RuNiCuAl3 [Amm2] by PET-OMat-S (machine-learned potential) → formation energy -0.55 eV/atom